a-SiO₂ with an areal fluorine density of 4.1×10¹⁴ cm⁻², etch step (*O)2SiF2 + Cl2(g) → (*O)SiClF2 + *OCl (Cl2 breaking the Si-O back bond; once the site has reacted with 1 HF), 1.45 nm² cell, Si site starting with 1.56 and 1.57 Å bonds to F and 1.60 and 1.60 Å bonds to O / ωB97M-V//r2SCAN+rVV10 (remark: r2SCAN+rVV10 missed its lab check on barriers; a lower path may exist; one patch of a glass that a learned potential made; one site of one small amorphous model; the surface is metastable, as it has a lower form) / E(TS) − E(adsorbed state) 3.61 eV / energy of the TS referenced to the separated reactants 3.31 eV / activation energy of the reverse reaction 2.05 eV / overall energy barrier (largest energy rise from any state to any later state) 3.61 eV